glassy InGaZnO4, Ga atom (with a share of the trapped electrons; neighbours O at 1.90, 1.91, 1.92 and 2.32 Å; nearest metal Ga at 2.71 Å; 1.67 Å from the defect) at an O vacancy (charge 0; the missing O was bonded to 1 In, 2 Ga and 1 Zn; nearest metals Ga at 1.5 Å, Ga at 1.7 Å, Zn at 2.2 Å, In at 2.4 Å and Ga at 3.5 Å) by r²SCAN (remark: a learned potential made the glass) → additional s electron count in the atom's sphere compared with its defect-free value 0.06